Simulation summary

trigonal Sc2O2Se in P-3m1, no. 164; DFT-r2SCAN; ΔEf: -3.2 eV atom⁻¹
monoclinic AgCuSiSe3 in P21, no. 4; DFT-HSE06; ΔEf: -0.4 eV atom⁻¹
tetragonal CuAgMg in P4/nmm, no. 129; SCAN+rVV10 (remark: doubtful: it includes the strain energy of another functional's geometry); ΔEf: -0.1 eV atom⁻¹
trigonal TlYGeBr6 in P312, no. 149; r²SCAN+SOC; ΔEf: -1.5 eV atom⁻¹
hexagonal MoCdN2 in P63/mmc, no. 194; RPA@r²SCAN; ΔEf: -0.1 eV atom⁻¹
TiRhAg2 in I4/mmm; MACE-MPA-0 (machine-learned potential); ΔEf: -0.2 eV atom⁻¹
orthorhombic SnSrO3 in Imma, no. 74; MACE-MPA-0 (machine-learned potential); ΔEf: -2.4 eV atom⁻¹
trigonal ordered Mg0.25Hg0.375Zn0.375Se in P3m1, no. 156; DFT-HSE06; ΔEf: -0.8 eV atom⁻¹